Calculated properties

Calculations on Cl on O's site next to Sr on Zr's site in monoclinic ZrO2 in P21/c (charge +3, on the O site with 3 Zr at 2.05 to 2.16 Å) with r²SCAN yield a q$_{Bader}$(O) for one atom 1.6 Å from the defect center of -0.98 e, a q$_{Bader}$(O) for one atom 1.7 Å from the defect center of -0.97 e, a q$_{Bader}$(Zr) for one atom 2.7 Å from the defect center of 2.59 e, a mean Bader charge per atom for 3 O atoms lying 3.1 Å from the defect center of -1.33 e, a q$_{Bader}$(O) for one atom 3.2 Å from the defect center of -1.35 e and a mean Bader charge per atom for 2 O atoms lying 3.4 Å from the defect center of -1.35 e.
With r2SCAN on r2SCAN+rVV10 geometries, we obtain for a surface O atom (bonded to 2 La, and to C of the adsorbate; 1.2 Å above the adsorbate-free surface's top heavy atom) beside reacted hexafluorobutadiene (split into 3 × F (on La) and C4F3 (on La and O)) on bare hexagonal La2O3(0001) (coverage 0.83 per nm²) (remark: other products may be lower) an initial-state Bader charge of O (no core hole) of -1.28 e.
With r2SCAN on r2SCAN+rVV10 geometries, we obtain for an O atom (bonded to C; accepting an H bond from O; one of 5 alike) of intact adsorbed Mo(CO)6 on hydroxylated ($\bar{1}$11) facet of m-HfO$_{2}$ bearing 2.3 terminal and 2.3 bridging OH groups plus 2.3 adsorbed H$_{2}$O per nm² (0.76 nm⁻² coverage) an initial-state Bader charge of O (no core hole) of -1.15 e, a q$_{Bader}$(O) with the core hole (hole charge included) of -0.69 e, an increase in the adsorbate's Bader electron population with the core hole (an overestimate of the charge transfer) of 0.06 and an initial-state ΔBE(O 1s) range across like atoms (max − min) of 0.10 eV.
With r²SCAN, we obtain for the complex formed by a Hf-for-Y substitution and an Al-for-Y substitution in C-type Y$_{2}$O$_{3}$ (net charge +1, two Y sites with Y–O bond lengths of 2.25–2.33 Å (×6) and 2.28 Å (×6) respectively) a q$_{Bader}$(O) for one atom 1.6 Å from the defect center of -1.40 e, a q$_{Bader}$(O) for one atom 1.7 Å from the defect center of -1.39 e, a mean Bader charge per atom for 2 O atoms lying 2.5 Å from the defect center of -1.56 e, a q$_{Bader}$(O) for one atom 2.8 Å from the defect center of -1.44 e, a q$_{Bader}$(O) for one atom 2.9 Å from the defect center of -1.57 e and a mean Bader charge per atom for 2 Y atoms lying 2.9 Å from the defect center of 2.21 e.
Calculations on the complex formed by a Zr-for-Ga substitution and a Zn-for-Ga substitution in beta-Ga$_{2}$O$_{3}$ (net charge 0, at the Ga lattice position having 6 O atoms 1.94 to 2.07 Å away) with r²SCAN yield a q$_{Bader}$(O) for one atom 1.3 Å from the defect center of -1.29 e, a q$_{Bader}$(O) for one atom 1.6 Å from the defect center of -1.32 e, a q$_{Bader}$(O) for one atom 2.4 Å from the defect center of -1.29 e, a q$_{Bader}$(O) for one atom 2.5 Å from the defect center of -1.30 e, a q$_{Bader}$(O) for one atom 2.6 Å from the defect center of -1.32 e and a q$_{Bader}$(O) for one atom 2.7 Å from the defect center of -1.34 e.
Calculations on the complex formed by a Zn-for-In substitution and a W-for-In substitution in bixbyite In$_{2}$O$_{3}$ in Ia$\bar{3}$, cubic (charge +2, on the In site with 6 O at 2.13 to 2.23 Å, atom: O with 1 W at 1.83 Å and 2 In at 2.37 Å, 1.8 Å from the defect) with r²SCAN yield a ground-state partial charge on oxygen from Bader analysis of -1.13 e and a Δq$_{Bader}$(O) relative to the pristine bulk of 0.16 e.
Calculations on a surface O atom (bonded to H and Al, and to Al of the adsorbate; donating an H bond to O; 0.2 Å above the adsorbate-free surface's top heavy atom) beside the adsorbed product of the step O-AlMe2* + H2O2 → O-AlMe(OMe)* + H2O (earlier: AlMe3 monomer binds at O-H and loses Me as CH4) on hydroxylated (0001) surface of α-Al$_{2}$O$_{3}$ with a bridging OH density of 15.3 nm⁻² (0.73 nm⁻² coverage) with r2SCAN on r2SCAN+rVV10 geometries (remark: the product may have lower forms) yield an initial-state Bader charge of O (no core hole) of -1.56 e and a q$_{Bader}$(O) with the core hole (hole charge included) of -0.94 e.